Within PBEsol ΔSCF on r2SCAN+rVV10 geometries, an O atom (in CHO2Ru; bonded to C and Ru; accepting an H bond from O; one of 2 alike) of the adsorbed product of the step O-Ru(C5H5)* + HCOOH → O-Ru(O2CH)* + CpH (earlier: RuCp2 binds at O-H and loses Cp as CpH) on α-cristobalite SiO2 (101) with silanol number αOH = 4.9 nm⁻² (single silanols) (coverage 0.61 per nm²) (remark: its lab check passed, but had no case like this; the product may have lower forms) is found to have a core-level O 1s binding energy (from the vacuum level of the adsorbate-free surface, calibrated to one measured line) of 538.39 eV and a core-level O 1s binding-energy shift (relative to the substrate's own line) of 0.45 eV.

A surface O atom (bonded to 2 Hf, and to Al of the adsorbate; 1.4 Å below the adsorbate-free surface's top heavy atom) beside the adsorbed product of the step O-AlMe2* + H2O → O-AlMe(OH)* + CH4 (earlier: AlMe3 monomer binds at O-H and loses Me as CH4) on amorphous HfO2 with a surface OH density of 6.7 nm⁻² (coverage 0.84 per nm²) was studied in HSE06 ΔSCF on r2SCAN+rVV10 geometries (remark: its lab check passed, but had no case like this; one small patch, and a learned potential made the glass; the product may have lower forms), where its core-level O 1s binding energy (from the vacuum level of the adsorbate-free surface, calibrated to one measured line) equals 535.10 eV and its core-level O 1s binding-energy shift (relative to the substrate's own line) equals 0.75 eV.